Simulation summary

crystal; system; theory; distance between Ir and its nearest neighbor Ge in the -1 charge state [angstrom]; off-center distance of the Ir dopant, charge state -1 [angstrom]
zinc blende Ge₀.₅Si₀.₅; iridium-for-silicon substitution; r²SCAN; 2.34; 0.22